Simulation summary

tetragonal CrV2O6 (space group P4_2/mnm, No. 136); r2SCAN+U; saturation magnetisation μ_0M_s: 0.53 T; spin polarization P at the Fermi energy: 100 %
cubic Fe7Al (space group Fm-3m, No. 225); DFT (r2SCAN); saturation magnetisation μ_0M_s: 2.25 T; spin polarization P at the Fermi energy: -64 %
V2Mn3Al (space group P4/mmm); DFT (r2SCAN); saturation magnetisation μ_0M_s: 0.61 T; spin polarization P at the Fermi energy: 29 %
orthorhombic Mo2NiPd6 (space group Fmmm, No. 69); DFT (r2SCAN); saturation magnetisation μ_0M_s: 0.11 T; spin polarization P at the Fermi energy: -21 %
MgCo6As2P2 (space group Amm2); DFT (r2SCAN); saturation magnetisation μ_0M_s: 0.22 T; spin polarization P at the Fermi energy: 14 %
hexagonal Sr3RhN3 (space group P6_3/m, No. 176); DFT (r2SCAN); saturation magnetisation μ_0M_s: 0.074 T; spin polarization P at the Fermi energy: -68 %
tetragonal FePd9Bi2 (space group P4/mmm, No. 123); DFT (r2SCAN); saturation magnetisation μ_0M_s: 0.26 T; spin polarization P at the Fermi energy: -62 %
Pd2Pt3Ag (space group P-3m1); DFT (r2SCAN); saturation magnetisation μ_0M_s: 0.18 T; spin polarization P at the Fermi energy: -41 %
triclinic TlSr2OsO6 (space group P1, No. 1); DFT (r2SCAN); saturation magnetisation μ_0M_s: 0.076 T
tetragonal ZrCo4Zn8 (space group I4/mmm, No. 139); DFT (r2SCAN); saturation magnetisation μ_0M_s: 0.41 T; spin polarization P at the Fermi energy: -3 %
monoclinic KTl2NpBr6 (space group P2_1/c, No. 14); r2SCAN+rVV10; saturation magnetisation μ_0M_s: 0.13 T
orthorhombic GaVO3 (space group Pnma, No. 62); r2SCAN+U; saturation magnetisation μ_0M_s: 0.47 T
Y11Mg9Pd4 (space group Cmmm); DFT (r2SCAN); saturation magnetisation μ_0M_s: 0.020 T; spin polarization P at the Fermi energy: -1 %
tetragonal Y5Ru2Ga (space group I4/mcm, No. 140); DFT (r2SCAN); saturation magnetisation μ_0M_s: 0.017 T; spin polarization P at the Fermi energy: 1 %
Eu2B5O9Cl (space group Pnn2); DFT (r2SCAN); saturation magnetisation μ_0M_s: 0.78 T
tetragonal Ca2LaMg (space group P4mm, No. 99); DFT (r2SCAN); saturation magnetisation μ_0M_s: 0.10 T; spin polarization P at the Fermi energy: 22 %
monoclinic LiCr2Se4 (space group P2/m, No. 10); DFT (r2SCAN); saturation magnetisation μ_0M_s: 0.43 T; spin polarization P at the Fermi energy: 66 %
CaMn3(P2O7)2 (space group P21/c); r2SCAN+U; saturation magnetisation μ_0M_s: 0.22 T
MgNi8 (space group I4/mmm); DFT (r2SCAN); saturation magnetisation μ_0M_s: 0.55 T; spin polarization P at the Fermi energy: -69 %
Mn3O5 (space group P-1); r2SCAN+U; saturation magnetisation μ_0M_s: 1.55 T; spin polarization P at the Fermi energy: 100 %
trigonal BaMnPuO6 (space group P-31c, No. 163); r2SCAN+U; saturation magnetisation μ_0M_s: 0.42 T
rhombohedral Ce4Si3S12 (space group R3c, No. 161); DFT (r2SCAN); saturation magnetisation μ_0M_s: 0.11 T
Cs2ReO2F4 (space group C2/m); DFT (r2SCAN); saturation magnetisation μ_0M_s: 0.068 T
Cu2MnBr6 (space group C2/c); r2SCAN+U+rVV10; saturation magnetisation μ_0M_s: 0.15 T
monoclinic PbMnO3 (space group P2/c, No. 13); r2SCAN+U+rVV10; saturation magnetisation μ_0M_s: 0.49 T; spin polarization P at the Fermi energy: 75 %
triclinic Ca2AgF6 (space group P-1, No. 2); DFT (r2SCAN); saturation magnetisation μ_0M_s: 0.095 T
triclinic C26H24Cl2CoN4O8 (space group P-1, No. 2); r2SCAN+rVV10; saturation magnetisation μ_0M_s: 0.053 T
orthorhombic ordered YIn0.5Al0.5 (space group Amm2, No. 38); DFT (r2SCAN); saturation magnetisation μ_0M_s: 0.056 T; spin polarization P at the Fermi energy: 37 %
orthorhombic KGdFeO3 (space group Cmcm, No. 63); r2SCAN+U; saturation magnetisation μ_0M_s: 0.34 T
monoclinic K2InNpCl6 (space group C2/m, No. 12); r2SCAN+rVV10; saturation magnetisation μ_0M_s: 0.14 T
monoclinic KTl2PuCl6 (space group P2_1/c, No. 14); r2SCAN+U; saturation magnetisation μ_0M_s: 0.18 T
orthorhombic Na2CeCl5 (space group Cmcm, No. 63); r2SCAN+U; saturation magnetisation μ_0M_s: 0.046 T